DFT results

Q: What does r2SCAN give for Al1 Au4 In3 Sr2 [P-4m2]?
A: The interband part of Im ε(ω) at a photon energy of 3 eV is 5.6 and the interband part of Im ε(ω) at a photon energy of 5 eV is 5.1.

Q: What does r2SCAN give for In1 Sc4 [I4/mmm]?
A: The interband part of Im ε(ω) at a photon energy of 3 eV is 9.9 and the interband part of Im ε(ω) at a photon energy of 5 eV is 5.1.

Task: estimate the r2SCAN result for Ir1 Pt1 V1 W1 [Pmmm].
Answer: interband part of Im ε(ω) at a photon energy of 0.5 eV 36, interband part of Im ε(ω) at a photon energy of 0.75 eV 29, interband part of Im ε(ω) at a photon energy of 1 eV 26, interband part of Im ε(ω) at a photon energy of 1.25 eV 30, interband part of Im ε(ω) at a photon energy of 1.5 eV 31 and interband part of Im ε(ω) at a photon energy of 2 eV 37

Q: What does r2SCAN give for MgAlF6 [Fm-3m]?
A: The interband part of Im ε(ω) at a photon energy of 3 eV is 0.12 and the interband part of Im ε(ω) at a photon energy of 5 eV is 0.00.

Q: What does r2SCAN give for Nb3Mo [Fm-3m]?
A: The interband part of Im ε(ω) at a photon energy of 3 eV is 20 and the interband part of Im ε(ω) at a photon energy of 5 eV is 21.

Task: estimate the r2SCAN result for LaSc5Ru4 [P4/mmm].
Answer: interband part of Im ε(ω) at a photon energy of 0.5 eV 104, interband part of Im ε(ω) at a photon energy of 0.75 eV 43, interband part of Im ε(ω) at a photon energy of 1 eV 20, interband part of Im ε(ω) at a photon energy of 1.25 eV 12, interband part of Im ε(ω) at a photon energy of 1.5 eV 12 and interband part of Im ε(ω) at a photon energy of 2 eV 13

Q: What does r2SCAN give for Al1 La1 Pd2 Zn1 [I-4m2]?
A: The interband part of Im ε(ω) at a photon energy of 3 eV is 9.1 and the interband part of Im ε(ω) at a photon energy of 5 eV is 5.3.

Q: What does r2SCAN give for Al3 Er3 Ge2 Ni1 [P-62m]?
A: The interband part of Im ε(ω) at a photon energy of 0.5 eV is 32, the interband part of Im ε(ω) at a photon energy of 0.75 eV is 8.4, the interband part of Im ε(ω) at a photon energy of 1 eV is 12, the interband part of Im ε(ω) at a photon energy of 1.25 eV is 20, the interband part of Im ε(ω) at a photon energy of 1.5 eV is 23 and the interband part of Im ε(ω) at a photon energy of 2 eV is 18.

Q: What does r2SCAN give for P2 Pd7 Te1 [I4/mmm]?
A: The interband part of Im ε(ω) at a photon energy of 3 eV is 12 and the interband part of Im ε(ω) at a photon energy of 5 eV is 7.0.

Task: estimate the r2SCAN result for Ba2RhPt3Ga4 [P-4m2].
Answer: interband part of Im ε(ω) at a photon energy of 0.5 eV 80, interband part of Im ε(ω) at a photon energy of 0.75 eV 61, interband part of Im ε(ω) at a photon energy of 1 eV 44, interband part of Im ε(ω) at a photon energy of 1.25 eV 32, interband part of Im ε(ω) at a photon energy of 1.5 eV 22 and interband part of Im ε(ω) at a photon energy of 2 eV 14

Q: What does r2SCAN give for Ag5 Al5 Ba2 [Pmmm]?
A: The interband part of Im ε(ω) at a photon energy of 0.5 eV is 57, the interband part of Im ε(ω) at a photon energy of 0.75 eV is 31, the interband part of Im ε(ω) at a photon energy of 1 eV is 22, the interband part of Im ε(ω) at a photon energy of 1.25 eV is 23, the interband part of Im ε(ω) at a photon energy of 1.5 eV is 23 and the interband part of Im ε(ω) at a photon energy of 2 eV is 19.

Task: estimate the r2SCAN result for Ca1 La2 Sn5 [Cmcm].
Answer: interband part of Im ε(ω) at a photon energy of 0.5 eV 52, interband part of Im ε(ω) at a photon energy of 0.75 eV 41, interband part of Im ε(ω) at a photon energy of 1 eV 35, interband part of Im ε(ω) at a photon energy of 1.25 eV 32, interband part of Im ε(ω) at a photon energy of 1.5 eV 33 and interband part of Im ε(ω) at a photon energy of 2 eV 25

Q: What does r2SCAN give for Al3 Ga4 [C2/m]?
A: The interband part of Im ε(ω) at a photon energy of 3 eV is 7.0 and the interband part of Im ε(ω) at a photon energy of 5 eV is 1.6.

Q: What does r2SCAN give for Ru7 Ta1 [P-6m2]?
A: The interband part of Im ε(ω) at a photon energy of 0.5 eV is 136, the interband part of Im ε(ω) at a photon energy of 0.75 eV is 71, the interband part of Im ε(ω) at a photon energy of 1 eV is 53, the interband part of Im ε(ω) at a photon energy of 1.25 eV is 51, the interband part of Im ε(ω) at a photon energy of 1.5 eV is 50 and the interband part of Im ε(ω) at a photon energy of 2 eV is 44.

Task: estimate the r2SCAN result for Au3 La4 Rh1 [Pmm2].
Answer: interband part of Im ε(ω) at a photon energy of 0.5 eV 88, interband part of Im ε(ω) at a photon energy of 0.75 eV 43, interband part of Im ε(ω) at a photon energy of 1 eV 27, interband part of Im ε(ω) at a photon energy of 1.25 eV 19, interband part of Im ε(ω) at a photon energy of 1.5 eV 18 and interband part of Im ε(ω) at a photon energy of 2 eV 14

Q: What does r2SCAN give for LiMgPb2 [P4/mmm]?
A: The interband part of Im ε(ω) at a photon energy of 3 eV is 3.2 and the interband part of Im ε(ω) at a photon energy of 5 eV is 3.5.

Task: estimate the r2SCAN result for Cu1 Pd12 Sn3 [P4/mmm].
Answer: interband part of Im ε(ω) at a photon energy of 3 eV 11 and interband part of Im ε(ω) at a photon energy of 5 eV 6.2

Q: What does r2SCAN give for CsCl-type LiPd?
A: The interband part of Im ε(ω) at a photon energy of 3 eV is 8.4 and the interband part of Im ε(ω) at a photon energy of 5 eV is 3.6.

Task: estimate the r2SCAN result for Ca1 Ga1 Ir1 Sn1 [C2/m].
Answer: interband part of Im ε(ω) at a photon energy of 0.5 eV 43, interband part of Im ε(ω) at a photon energy of 0.75 eV 28, interband part of Im ε(ω) at a photon energy of 1 eV 22, interband part of Im ε(ω) at a photon energy of 1.25 eV 19, interband part of Im ε(ω) at a photon energy of 1.5 eV 18 and interband part of Im ε(ω) at a photon energy of 2 eV 14

Task: estimate the r2SCAN result for Ba1 Pd6 Sn4 [P-6m2].
Answer: interband part of Im ε(ω) at a photon energy of 3 eV 9.6 and interband part of Im ε(ω) at a photon energy of 5 eV 6.5

Task: estimate the r2SCAN result for Al1 Pt15 Sn4 [P4/mmm].
Answer: interband part of Im ε(ω) at a photon energy of 3 eV 17 and interband part of Im ε(ω) at a photon energy of 5 eV 8.1

Task: estimate the r2SCAN result for CaLaPtGe2 [C2/m].
Answer: interband part of Im ε(ω) at a photon energy of 3 eV 10 and interband part of Im ε(ω) at a photon energy of 5 eV 8.0

Q: What does r2SCAN give for HfZrO [P21/c]?
A: The interband part of Im ε(ω) at a photon energy of 0.5 eV is 35, the interband part of Im ε(ω) at a photon energy of 0.75 eV is 28, the interband part of Im ε(ω) at a photon energy of 1 eV is 29, the interband part of Im ε(ω) at a photon energy of 1.25 eV is 20, the interband part of Im ε(ω) at a photon energy of 1.5 eV is 18 and the interband part of Im ε(ω) at a photon energy of 2 eV is 16.

Task: estimate the r2SCAN result for Co1 Ir5 V4 [P4/mmm].
Answer: interband part of Im ε(ω) at a photon energy of 0.5 eV 80, interband part of Im ε(ω) at a photon energy of 0.75 eV 47, interband part of Im ε(ω) at a photon energy of 1 eV 31, interband part of Im ε(ω) at a photon energy of 1.25 eV 31, interband part of Im ε(ω) at a photon energy of 1.5 eV 31 and interband part of Im ε(ω) at a photon energy of 2 eV 33